HSE06 predicts that a Tc atom occupying an Al lattice site in alpha-Al2O3 (charge -1, spin 1/2, about C3 symmetry, nucleus: Al with 6 O at 1.84 to 2.02 Å, 2.76 Å from the atom with the most spin, mean of 3 alike) has an aluminum-27 nuclear quadrupole coupling eQV_zz/h of -1.46 MHz, a ηQ of 0.61, an integrated spin magnetization in the atom's Voronoi volume of 0.002 electrons, an integrated p spin density inside the atomic PAW sphere of -0.001 electrons and a d-projected spin magnetization within the atom's PAW sphere of 0.001 electrons.

r2SCAN on HSE06 geometries gives a pair made of a Zr atom occupying an Al lattice site and an Y atom occupying an Al lattice site in wurtzite AlN (charge -1, spin 1, about Cs symmetry, nucleus: Al with 4 N at 1.80 to 1.92 Å, 3.23 Å from the atom with the most spin, mean of 2 alike) (remark: sensitive to the k-mesh) an aluminum-27 nuclear quadrupole coupling eQV_zz/h of -4.60 MHz and an integrated spin magnetization in the atom's Voronoi volume of 0.011 electrons.